DFT results

r²SCAN+rVV10 gives B-doped wurtzite AlN with B on 16.7% of cation sites ((0001)-oriented film at +1% biaxial strain, single Al40B8N48 special quasirandom structure) a mean Born effective charge of Al (perpendicular to c) of 2.54 e, a mean Born effective charge of Al (along c) of 2.73 e, a mean Born effective charge of B (perpendicular to c) of 2.34 e, a mean Born effective charge of B (along c) of 2.30 e, a mean Born effective charge of N (perpendicular to c) of -2.50 e and a mean Born effective charge of N (along c) of -2.66 e.